Computed values

NbMnCoGa intermetallic (space group #216), (110)-oriented surface, d_slab = 8.3 Å by DFT-LDA => magnetic moment per atom 0.43 μ_B/atom